Simulation summary

When InAl4BiSb4 [Cm] is calculated with PET-MAD-S 1.6+D3(BJ) (machine-learned potential), the formation energy from the elements is -0.16 eV atom⁻¹.
We ran HSE06 hybrid DFT on PdPt₄La [No. 216] and found that its formation energy from the elements is -0.83 eV atom⁻¹.
We ran DFT-LDA on InK₂F₅ [No. 123] and found that its formation energy from the elements is -2.80 eV atom⁻¹.
We ran r2SCAN meta-GGA on HgLi₂SiSe₂Te₂ [No. 42] and found that its formation energy from the elements is -0.68 eV atom⁻¹.
When AuAgLa₂O₆ [No. 6] is calculated with DFT-LDA, the formation energy from the elements is -2.22 eV atom⁻¹.
We ran r2SCAN meta-GGA on TlIrTiMg [No. 216] and found that its formation energy from the elements is -0.23 eV atom⁻¹.
When LaCuO [P4/nmm] is calculated with HSE06 hybrid DFT, the formation energy from the elements is -1.87 eV atom⁻¹.
When Ni₃ZrSi₂ [No. 191] is calculated with AM05 (remark: doubtful), the formation energy from the elements is -0.77 eV atom⁻¹.
We ran r²SCAN+SOC on AlCuSc₂ [No. 38] and found that its formation energy from the elements is -0.34 eV atom⁻¹.
When Ge₅S₂Te₃ [No. 8] is calculated with PET-OMat-S (machine-learned potential), the formation energy from the elements is -0.13 eV atom⁻¹.
When Zr₂CaSrO₆ [No. 44] is calculated with DFT-LDA, the formation energy from the elements is -3.71 eV atom⁻¹.
We ran r²SCAN+SOC on HgCd₄STe₄ [No. 160] (remark: doubtful: it includes the strain energy of another functional's geometry) and found that its formation energy from the elements is -0.51 eV atom⁻¹.
When CdZnSi2Sb3P [P1] is calculated with DFT-LDA, the formation energy from the elements is 0.01 eV atom⁻¹.
We ran HSE06 hybrid DFT on Mo₂TaTi₂ [No. 166] (remark: doubtful: it includes the strain energy of another functional's geometry) and found that its formation energy from the elements is -0.13 eV atom⁻¹.
When SnHgAg₂SeS₃ [No. 8] is calculated with HSE06 hybrid DFT, the formation energy from the elements is -0.33 eV atom⁻¹.
When ScLaO₃ [No. 161] is calculated with r²SCAN+D3(BJ), the formation energy from the elements is -3.87 eV atom⁻¹.